First-principles data

crystal, space group, system, functional, remark, result
"loss of one H atom from adsorbed CHCH2NH2 to the Co/Si-terminated CoSi2(110) surface, leaving CCH2NH2* and H*", -, -, r2SCAN+rVV10//rev-vdW-DF2, not checked against measurements, ΔrE for separately adsorbed species 0.64 eV
ferroelectric LiTaO3, -, substitutional Pt impurity at the Ta site, DD-RSH-CAM, a further charge may be stable; the carriers may be the host's own; a charge may not be stable, most positive stable charge state 3 e
transition state of the gas-phase protolysis Hf(N(CH3)2)3Cp + N2H4 → Hf(N(CH3)2)2(NH2NH)Cp + HN(CH3)2, -, singlet path, ωB97X-D3(BJ), -, r(Hf–N) for the bond being broken 2.36 angstrom; MBO of the breaking Hf–N bond 0.51; r(H–N) for the bond being broken 1.18 angstrom; MBO of the breaking H–N bond 0.59; distance between the Hf and N atoms of the bond being made 2.34 angstrom; MBO(Hf···N) for the bond being formed 0.90
cubic Y2O3, -, "substitutional Ca impurity at the Y site, on the Y site with 6 O neighbours at a mean 2.28 Å, net spin 1 μB at charge 0 and 0 μB at charge -1", DFT-r2SCAN, the same atoms are lower as another defect; depends on the cell's size; the host also self-traps holes; such energies were too low in their lab check, vertical absorption energy for exciting a valence band electron to the defect at charge 0 0.45 eV
TS2 for cleavage of the Ti–O bond of the TiO2 model cluster Ti(OH)3-OTi(OH)3 by H3PO4 in water, -, "2 further explicit waters, etchant at 1 mol/L, a path on which the metal first binds the new group; at this point: Ti-O breaks", B3LYP-D4/C-PCM, -, length of the Ti–O bond to the leaving group 2.838 angstrom; imaginary-mode frequency νi (magnitude) 93 1/cm
bixbyite In2O3, #206, "vacant In site next to a substitutional Ga impurity at the In site, on the In site with 6 O neighbours at a mean 2.18 Å and the In site with 6 O neighbours at a mean 2.19 Å, net spin 1 μB at charge -2 and 0 μB at charge -3, in a metastable form at charge -2", DD-r2SCAN, "one charge is never the lowest (negative U); the host also self-traps holes; from an extrapolated curve; such barriers missed their lab check, and real ones can be far lower", classical hole capture barrier at charge -3 from the configuration coordinate diagram 0.43 eV
Ta diffusion along the Σ5 (210)[001] symmetric tilt grain boundary in fcc Rh, -, -, DFT-PBEsol, the same calculation in r2SCAN missed its lab check, energy of Ta in the substitutional position above its ground-state configuration there 0.00 eV; E(Ta_Rh + V_Rh pair) − E(most stable Ta state there) 0.98 eV; energy of interstitial or interstitialcy Ta above the most favourable Ta configuration there 1.12 eV
the reaction Al(CH3)3* → Al(CH3)2* + CH3* on Al-terminated γ-TiAl(110) precovered with 8.8 Cl per nm², -, 1.37 nm² cell, optB88-vdW//rev-vdW-DF2, the same calculation in rev-vdW-DF2 missed its lab check on clean surfaces' barriers; the layer has a lower arrangement that the search missed; the surface itself rearranges; counts from the reactant's rearranged layer; the search may have missed a lower arrangement of the layer; may include a further rebuilding of the surface; the layer is metastable; any barrier to entering the layer is left out, ETS relative to the gas-phase reactant -0.44 eV
low-density a-InGaZnO4 model with ρ = 5.53 g·cm⁻³, -, "In atom (neighbours O at 2.09, 2.15, 2.18, 2.20, 2.25 and 2.26 Å; nearest metal Ga at 2.79 Å; 4.91 Å from the defect) at an O vacancy with one H 2.4 Å away (charge 0; as H on metal; the missing O was bonded to 2 In and 1 Zn; the metals nearest to the vacant site are In at 1.9 Å, In at 2.3 Å, Zn at 2.4 Å, In at 3.2 Å and Zn at 3.3 Å)", HSE06 on r2SCAN geometries, a learned potential made the glass; this form is never the stable one in HSE06, atomic s spin population ρs in the PAW sphere 0.003 electrons; on-site p spin magnetisation within the PAW radius 0.000 electrons; d-projected spin population within the atomic PAW sphere 0.001 electrons
the reaction Al(CH3CH(CH2)CH3)2(Cp)* → Al(CH3CH(CH2)CH3)(Cp)* + CH3CH(CH2)CH3* on Al-terminated NiAl(100), -, -, rev-vdW-DF2, "this method missed its lab check; a bond is so stretched that an adsorbate may be little more than its pieces; an adsorbate's ring lies on the surface, and has nearly left its metal", energy barrier for the surface reaction from the adsorbed initial state 0.73 eV
bare a-Al2O3, -, "surface Al atom (bonded to 3 O, and to N of the adsorbate; 0.1 Å below the adsorbate-free surface's top heavy atom) beside intact adsorbed SiMe3(NMe2), coverage 0.90 per nm²", r2SCAN+rVV10, "one small patch, and a learned potential made the glass; at best metastable, as a reacted form is lower", min. Al-O bond distance 1.70 angstrom; longest Al–O bond length 1.81 angstrom; surface–adsorbate Al–N bond length 2.01 angstrom
amorphous Ga2O3 (a-Ga2O3), -, "Ga atom (bonded to 4 O; 3.74 Å from the defect) at an O vacancy (charge +2; the missing O was bonded to 3 Ga; nearest metals Ga at 1.6 Å, Ga at 2.5 Å, Ga at 2.7 Å, Ga at 3.2 Å and Ga at 3.3 Å)", DFT-r2SCAN, "not checked against measurements; a learned potential made the glass; without the cell's charged background, about 0.2 eV higher per unit of positive charge; with the core hole its sign may differ", "initial-state chemical shift of the Ga 1s binding energy from its mean in the defect-free film 0.30 eV; ΔEB(Ga 1s, initial state) with respect to the same site in the defect-free cell 0.30 eV"
hydroxylated (001)-oriented monoclinic HfO2 surface with 7.6 × 10¹⁴ bridging OH/cm², -, "band of the bend of OH bonded to two Hf and Mo (the lower in wavenumber of 2 such; one mode per cell) at the reacting site before the step O-H* + O-MoO2Cl* → (O)2MoO2* + HCl (earlier: MoO2Cl2 binds at O-H and loses Cl as HCl), 1.1 nm² cell", r2SCAN+rVV10, "not checked against measurements; less sure, as it couples to atoms that were held", surface-normal component of the infrared intensity per cell 12 km/mol
monoclinic ZrO2, #14, "H interstitial defect next to a substitutional Y impurity at the Zr site, charge 0, atom: Y with 7 O at 2.16 to 2.36 Å and 1 H at 2.73 Å, part of the defect", DFT-r2SCAN, -, ground-state q_Bader(Y) 2.23 e
"Mo(110), with half a layer of O in threefold hollows (2×1)", -, "Cl atom (bonded to W, and to 2 Mo of the surface) of intact adsorbed WCl5, coverage 0.89 per nm²", r2SCAN ΔSCF on r2SCAN+rVV10 geometries, "not checked against measurements; partly dissociated, with a bond stretched by over 18%; at best metastable, as a reacted form is lower; may include a change of magnetic state", "Cl 2p3/2 binding energy shift relative to Cl bonded to H in gas-phase HCl (work function of the adsorbate-free surface added) -3.63 eV; Cl 2p3/2 BE shift due to final-state effects, referenced to Cl bound to H in HCl vapor (WF of the adsorbate-free surface added to the BE) -4.26 eV"
ScAl, #221, "freestanding (100) thin film (t = 1.86 nm), 11 atomic layers, both faces Al-terminated", DFT-r2SCAN, -, N(EF) 0.383 states/(eV atom)
HfZrO4, Pc, "Sr on Hf's site next to interstitial H, polar orthorhombic phase, Hf and Zr in alternate (001) planes, charge 0, spin 1/2, about C1 symmetry, nucleus: Zr with 7 O at 2.02 to 2.29 Å, 4.02 Å from the atom with the most spin", DFT-HSE06, this charge is never the stable one; the isotropic part is numerically unsure by about 3 MHz; the isotropic part lacks core polarization, ⁹¹Zr hyperfine interaction tensor eigenvalue closest to zero -11.1 MHz; zirconium-91 principal hyperfine coupling (intermediate in magnitude) -11.3 MHz; largest-magnitude principal value of the ⁹¹Zr hyperfine tensor -26.7 MHz
bare copper (111) substrate, -, "band of the C-C stretch of CH3 bonded to C (mixed with the rock of CH3 bonded to C; skeletal bend at S bonded to C and two Cu; one mode per cell) at the reacting site after the step EtSH → SEt* + H* (EtSH dissociates at a bond to H), 0.9 nm² cell", r2SCAN+rVV10, not checked against measurements; the product may have lower forms, surface-normal component of the infrared intensity per cell 0.1 km/mol
amorphous oxide with a metal composition of In:Ga:Zn = 1:2:1, -, "Ga atom (bonded to 4 O at 1.82 to 1.85 Å) (the higher in coupling of 2 such), defect-free, quenched sample 6", DFT-r2SCAN, such values missed their lab check; a learned potential made the glass, C_Q (e²qQ/h) of ⁷¹Ga 18.5 MHz; η (EFG) 0.68
amorphous ternary oxide containing indium and gallium in a mole ratio of 2 to 1, -, "O atom (bonded to 1 In and 2 Ga; 3.31 Å from the defect) at an O vacancy holding two H (charge 0; as two H on metals; the missing O was bonded to 1 In and 2 Ga; nearest metals Ga at 1.9 Å, Ga at 2.0 Å, In at 2.5 Å, In at 3.1 Å and In at 3.3 Å)", HSE06 on r2SCAN geometries, such values missed their lab check; a learned potential made the glass, ¹⁷O C_Q 5.90 MHz
wurtzite GaN, #186, "substitutional Mn impurity at the Ga site next to a substitutional Ge impurity at the Ga site, charge +1, spin 2, about C1 symmetry, nucleus: Mn with 4 N at 1.92 to 2.08 Å, part of the defect and with the most spin", DFT-HSE06, -, integrated spin magnetization in the atom's Voronoi volume 3.836 electrons; s contribution to the site's PAW-sphere spin magnetisation 0.027 electrons; spin-up minus spin-down p occupation in the atom's PAW sphere 0.049 electrons; d-orbital spin population in the atom's PAW sphere 3.668 electrons
Al(CH3)Cl2 adsorbed on Co(0001), -, -, rev-vdW-DF2, "this method missed its lab check on binding energies; a bond is so stretched that an adsorbate may be little more than its pieces; some starts fell apart, so it may be short-lived", harmonic free energy of adsorption at 10 Pa and 200 °C -0.58 eV; harmonic free energy of adsorption at 10 Pa and 300 °C -0.33 eV; harmonic free energy of adsorption at 10 Pa and 400 °C -0.08 eV
Al(N(CH3)2)2(EtCp)_ads → Al(N(CH3)2)(EtCp)_ads + N(CH3)2_ads on the Al-terminated Ni2Al3 (10-11) surface, -, -, r2SCAN+rVV10//rev-vdW-DF2, "the same calculation in rev-vdW-DF2 missed its lab check; an adsorbate's ring lies on the surface, and has nearly left its metal; the barrier may be far too high, as the path may not begin at the reactant's lowest pose", energy barrier for the surface reaction from the adsorbed initial state 0.86 eV
Ru, #194, "Cl-O complex (off-center substitutional Cl at the Ru site, interstitial O), 96-site supercell, 2.18 Å apart, sharing no host neighbours, Cl beside 3 Ru, O beside 3 Ru", DFT-r2SCAN, "not checked against measurements; may include binding to the vacancy beside Cl; the interaction reaches far, so further shells and periodic images may matter", "E_bind (> 0 attractive, < 0 repulsive) 1.428 eV"
4H-SiC, #186, "substitutional vanadium impurity at the Si site next to a substitutional Mg impurity at the Si site, in its lowest form at each charge", DFT-r2SCAN, its two charges lie on unlike sites or axes; not checked against measurements, double acceptor level (−/2−) above Ev 1.88 eV; pressure coefficient of ε(-1/-2) − EV 13 meV/GPa; rate of change with pressure of EC − ET for the (-1/-2) level -11 meV/GPa
antipolar Pbca ZrO2 with a cation-site La fraction of 6.25% and O-site vacancy fractions of 1.56% compensating plus 3.12% uncompensated, -, "stress-free, one quasi-random Zr30La2O61 cell", HSE06 on r2SCAN+rVV10 geometries, not checked against measurements, "highest occupied level relative to that of the polar Pca2_1 phase, aligned at the anions -0.03 eV; ΔEC relative to the polar Pca21 phase (aligned at the anions) 0.11 eV"
α-cristobalite SiO2(101) with 4.9 single silanols per nm², -, "reaction O-SiH2(NHtBu)* + iPrOH → O-SiH2(OiPr)* + tBuNH2 (co-reactant's ligand exchange; following O-H* + SiH2(NHtBu)2 → O-SiH2(NHtBu)* + tBuNH2; the grafted Si is bonded to one O of the surface), 1.63 nm² cell", HSE06-D3(BJ)//r2SCAN+rVV10 with a ωB97M-V cluster correction, r2SCAN+rVV10 missed its lab check on barriers; a higher saddle may lie on the way, ΔE‡ relative to the adsorbed reactants 0.83 eV; barrier height measured from the separated reactants -0.07 eV
the reaction Ru(C6H6)(chd)* → Ru(cyclo[CH2CHCHCHCHCH])(C6H6)* + H* on Al-terminated RuAl(100) precovered with 6.2 CH3 per nm², -, "1.61 nm² cell, chd: 1,3-cyclohexadiene", harmonic transition-state theory on rev-vdW-DF2, "this method missed its lab check on clean surfaces' barriers; may be too fast, as any rise to the separated fragments isn't counted", log10(kf/s⁻¹) at 200 °C 4.3; log10(kf/s⁻¹) at 300 °C 5.8; log10(kf/s⁻¹) at 400 °C 6.9
the aqueous cleavage of the Hf-N bond of Hf(NH2)3-NHHf(NH2)3 (a cluster model of a nitrogen-rich nitride of Hf) by F⁻, -, "3 further explicit waters, etchant at 1 mol/L, a path on which the metal first binds the new group", ωB97M-V/SMD//B3LYP-D4, "this method missed its lab check; another path, with a much lower barrier, may be taken instead; the metal has fewer neighbors than in many solids, so may react far more easily than its film; the metal may hold too few waters; ωB97M-V's barriers on metals are below measured ones; forms with a further bridge, which can be much lower, were left out", gas-phase electronic contribution to ΔG‡ at 25 °C 46.7 kJ/mol; continuum solvation contribution to ΔG‡ at 25 °C 10.0 kJ/mol; zero-point energy contribution to the Gibbs free energy of activation at 25 °C -2.4 kJ/mol; finite-temperature enthalpy correction to the Gibbs free energy barrier (without ZPVE) at 25 °C -0.9 kJ/mol; entropy term (-TΔS) of the free energy barrier at 25 °C 2.5 kJ/mol
amorphous In-Ga-Zn oxide (In:Ga:Zn = 10:1:1), -, "O atom (bonded to 2 In and 1 Ga; 3.35 Å from the defect) at an O vacancy holding one H (charge +1; as H on metal; the missing O was bonded to 2 In and 1 Ga; nearest metals Ga at 2.0 Å, In at 2.3 Å, In at 2.7 Å, Zn at 3.7 Å and Ga at 3.8 Å)", LAK on r2SCAN geometries, such values missed their lab check; a learned potential made the glass, ¹⁷O C_Q 4.64 MHz
polar orthorhombic (Pca21) ZrO2 with Er on 6.25% of the cation sites and compensating vacancies on 1.56% of the O sites, -, "(001) film at 0% biaxial strain, one quasi-random Zr30Er2O63 cell, uniform polarization reversal with oxygen crossing the cation planes, through Pbcm", DFT-PBEsol, not checked against measurements, "ΔEsw (switching barrier) 139.7 meV per formula unit; ΔE between final and initial polarization states, E_final − E_initial, with dopants kept on their original sites 2.2 meV per formula unit; spontaneous polarisation along c, taken as half the switched charge 66.4 μC cm⁻²"
gas-phase reaction Ta(CH3O)3F2 + CH3OH → Ta(CH3O)4F + HF, -, -, r2SCAN-D4//ωB97X-D3(BJ), the same calculation in ωB97M-V missed its lab check on activation energies; the saddle lies below the separated products; a lower saddle may exist, singlet TS enthalpy relative to isolated reactants (T = 298 K) -0.2 kJ/mol